Simulation summary

Calculations on C16H22O14P4Pr2 in P-1 with r2SCAN+rVV10 yield an elastic constant (C45) of -2.8 GPa, an elastic constant (C46) of -0.3 GPa and an elastic constant (C56) of -1.0 GPa.
Calculations on Zn2Ti3O8 in R-3m with r2SCAN yield an elastic constant (C11) of 345 GPa, an elastic constant (C12) of 122 GPa, an elastic constant (C13) of 89.7 GPa, an elastic constant (C33) of 190 GPa, an elastic constant (C44) of 29.9 GPa and an elastic constant (C14) of 17.5 GPa.
With r2SCAN+rVV10, we obtain for RbSbSe2 in P-1 an elastic constant (C24) of 0.4 GPa, an elastic constant (C25) of 0.3 GPa, an elastic constant (C26) of -1.0 GPa, an elastic constant (C34) of -1.9 GPa, an elastic constant (C35) of -7.1 GPa and an elastic constant (C36) of 0.3 GPa.
Calculations on CaGePt in Imm2 with r2SCAN yield an elastic constant (C44) of 46.7 GPa, an elastic constant (C55) of 53.3 GPa and an elastic constant (C66) of 36.1 GPa.
With r2SCAN, we obtain for DyPt2Si2 in I4/mmm (remark: elastically unstable) an elastic constant (C11) of 224 GPa, an elastic constant (C12) of 77.1 GPa, an elastic constant (C13) of 151 GPa, an elastic constant (C33) of 269 GPa, an elastic constant (C44) of 73.4 GPa and an elastic constant (C66) of -14.3 GPa.
With r2SCAN, we obtain for CaCuMg3 in Cmmm an elastic constant (C44) of 37.3 GPa, an elastic constant (C55) of 44.1 GPa and an elastic constant (C66) of 16.7 GPa.
With r2SCAN, we obtain for brookite O2Ti an elastic constant (C44) of 88.6 GPa, an elastic constant (C55) of 109 GPa and an elastic constant (C66) of 105 GPa.
Calculations on LaNi2Ga in R-3m with r2SCAN yield an elastic constant (C11) of 169 GPa, an elastic constant (C12) of 67.5 GPa, an elastic constant (C13) of 60.3 GPa, an elastic constant (C33) of 126 GPa, an elastic constant (C44) of 18.0 GPa and an elastic constant (C14) of -7.3 GPa.
With r2SCAN+rVV10, we obtain for GaSb2Y6 in P-62m an elastic constant (C11) of 114 GPa, an elastic constant (C12) of 47.5 GPa, an elastic constant (C13) of 44.9 GPa, an elastic constant (C33) of 87.4 GPa and an elastic constant (C44) of 44.7 GPa.
Calculations on Ge2InTb2 in P4/mbm with r2SCAN yield an elastic constant (C11) of 104 GPa, an elastic constant (C12) of 53.6 GPa, an elastic constant (C13) of 55.6 GPa, an elastic constant (C33) of 140 GPa, an elastic constant (C44) of 55.8 GPa and an elastic constant (C66) of 25.8 GPa.
With r2SCAN, we obtain for Sc6GaS5 in C2/m an elastic constant (C11) of 176 GPa, an elastic constant (C12) of 48.7 GPa, an elastic constant (C13) of 63.3 GPa, an elastic constant (C22) of 176 GPa, an elastic constant (C23) of 63.8 GPa and an elastic constant (C33) of 160 GPa.
With r2SCAN+U, we obtain for CrO8P2SrZn in P-1 an elastic constant (C44) of 58.2 GPa, an elastic constant (C55) of 43.2 GPa, an elastic constant (C66) of 50.5 GPa, an elastic constant (C14) of 14.0 GPa, an elastic constant (C15) of 27.8 GPa and an elastic constant (C16) of 10.1 GPa.
With r2SCAN, we obtain for CaMgO6Si2 in C2/c an elastic constant (C46) of 0.4 GPa.
With r2SCAN, we obtain for Ag3F8In in P1 an elastic constant (C45) of -1.2 GPa, an elastic constant (C46) of 2.0 GPa and an elastic constant (C56) of 0.2 GPa.
With r2SCAN, we obtain for As2Ba2Mn2O in C2/m an elastic constant (C44) of 30.8 GPa, an elastic constant (C55) of 36.2 GPa, an elastic constant (C66) of 34.2 GPa, an elastic constant (C15) of -1.7 GPa, an elastic constant (C25) of 11.9 GPa and an elastic constant (C35) of -2.0 GPa.
With r2SCAN, we obtain for B2MoNb in Pmc21 an elastic constant (C44) of 160 GPa, an elastic constant (C55) of 253 GPa and an elastic constant (C66) of 201 GPa.
With r2SCAN, we obtain for Y2PdCuAl4 in Amm2 an elastic constant (C11) of 156 GPa, an elastic constant (C12) of 91.8 GPa, an elastic constant (C13) of 36.1 GPa, an elastic constant (C22) of 175 GPa, an elastic constant (C23) of 71.6 GPa and an elastic constant (C33) of 144 GPa.
With r2SCAN, we obtain for CuGaPt in C2/m an elastic constant (C44) of 50.1 GPa, an elastic constant (C55) of 47.2 GPa, an elastic constant (C66) of 49.9 GPa, an elastic constant (C15) of 8.0 GPa, an elastic constant (C25) of 15.1 GPa and an elastic constant (C35) of -42.1 GPa.
With r2SCAN, we obtain for Cl5O6Si2Y3 in C2/m an elastic constant (C11) of 140 GPa, an elastic constant (C12) of 25.4 GPa, an elastic constant (C13) of 53.0 GPa, an elastic constant (C22) of 107 GPa, an elastic constant (C23) of 12.0 GPa and an elastic constant (C33) of 121 GPa.
With r2SCAN+U, we obtain for NiO3Se in Pnma an elastic constant (C44) of 88.4 GPa, an elastic constant (C55) of 65.5 GPa and an elastic constant (C66) of 59.5 GPa.
Calculations on AuBiNi in F-43m with r2SCAN yield an elastic constant (C11) of 146 GPa, an elastic constant (C12) of 87.2 GPa and an elastic constant (C44) of 19.5 GPa.
Calculations on PtAu3 in C2/m with r2SCAN yield an elastic constant (C11) of 228 GPa, an elastic constant (C12) of 162 GPa, an elastic constant (C13) of 153 GPa, an elastic constant (C22) of 194 GPa, an elastic constant (C23) of 175 GPa and an elastic constant (C33) of 213 GPa.
With r2SCAN, we obtain for KLi4NbO5 in P-1 an elastic constant (C45) of -1.9 GPa, an elastic constant (C46) of 0.8 GPa and an elastic constant (C56) of -0.6 GPa.
With r2SCAN, we obtain for Au6ZnIn in P4/mmm an elastic constant (C11) of 143 GPa, an elastic constant (C12) of 137 GPa, an elastic constant (C13) of 129 GPa, an elastic constant (C33) of 141 GPa, an elastic constant (C44) of 16.9 GPa and an elastic constant (C66) of 22.7 GPa.
Calculations on melilite-type Ge2MnOS6Sr2 with r2SCAN yield an elastic constant (C11) of 76.5 GPa, an elastic constant (C12) of 36.9 GPa, an elastic constant (C13) of 26.3 GPa, an elastic constant (C33) of 82.6 GPa, an elastic constant (C44) of 16.8 GPa and an elastic constant (C66) of 21.7 GPa.
With r2SCAN, we obtain for Ca2LaO6Ta in Pc an elastic constant (C46) of -5.3 GPa.
With r2SCAN, we obtain for Ru4Sn6Y in I-42m an elastic constant (C11) of 216 GPa, an elastic constant (C12) of 81.1 GPa, an elastic constant (C13) of 90.1 GPa, an elastic constant (C33) of 224 GPa, an elastic constant (C44) of 64.6 GPa and an elastic constant (C66) of 52.2 GPa.
With r2SCAN+rVV10, we obtain for Al2MgS4 in R-3m an elastic constant (C11) of 118 GPa, an elastic constant (C12) of 42.8 GPa, an elastic constant (C13) of 14.6 GPa, an elastic constant (C33) of 50.4 GPa, an elastic constant (C44) of 13.2 GPa and an elastic constant (C14) of -2.0 GPa.
With r2SCAN+rVV10, we obtain for CaAsSe3 in P1 an elastic constant (C11) of 44.8 GPa, an elastic constant (C12) of 22.9 GPa, an elastic constant (C13) of 18.0 GPa, an elastic constant (C22) of 35.5 GPa, an elastic constant (C23) of 12.3 GPa and an elastic constant (C33) of 61.9 GPa.
With r2SCAN, we obtain for Pd4Sc5Si6 in Immm an elastic constant (C44) of 81.5 GPa, an elastic constant (C55) of 74.7 GPa and an elastic constant (C66) of 80.2 GPa.
Calculations on Ba3LaO9Sb2 in P-3m1 with r2SCAN yield an elastic constant (C11) of 212 GPa, an elastic constant (C12) of 85.5 GPa, an elastic constant (C13) of 85.8 GPa, an elastic constant (C33) of 161 GPa, an elastic constant (C44) of 75.3 GPa and an elastic constant (C14) of -16.6 GPa.
Calculations on Au8CaZn2 in C2/m with r2SCAN yield an elastic constant (C11) of 118 GPa, an elastic constant (C12) of 119 GPa, an elastic constant (C13) of 87.4 GPa, an elastic constant (C22) of 150 GPa, an elastic constant (C23) of 102 GPa and an elastic constant (C33) of 137 GPa.